Relaxed structures from a DFT study of the aqueous cleavage of the Ge-Si bond of GeH2(SiH3)-SiH3 (a cluster model of SiGe) by HF; no further explicit waters

They can include metastable forms and fragments. Learned potentials proposed many of the starting structures.

The reactants' complex (1 F, 1 Ge, 9 H and 2 Si atoms, singlet), relaxed in B3LYP-D4 in a continuum of water:
13
pbc="F F F"
Si 0.904 1.758 0.681
Ge -0.594 0.401 -0.595
Si -1.503 -1.408 0.676
F 2.479 -1.526 -1.759
H 2.004 0.919 1.223
H 1.492 2.833 -0.16
H 0.176 2.381 1.816
H -1.721 1.261 -1.204
H 0.177 -0.193 -1.808
H -0.401 -2.255 1.2
H -2.286 -0.878 1.822
H -2.395 -2.248 -0.165
H 1.671 -1.045 -1.73

The products' complex (1 F, 1 Ge, 9 H and 2 Si atoms, singlet), relaxed in B3LYP-D4 in a continuum of water:
13
pbc="F F F"
Si -0.64 1.707 0.588
Ge -0.672 -0.454 1.625
Si 1.081 -1 -1.934
F -0.947 -0.096 3.387
H -0.738 1.551 -0.884
H -1.802 2.481 1.089
H 0.622 2.404 0.938
H -1.864 -1.358 1.268
H 0.653 -1.234 1.64
H 1.84 -0.031 -1.106
H 1.93 -2.181 -2.227
H -0.124 -1.436 -1.184
H 0.66 -0.353 -3.2
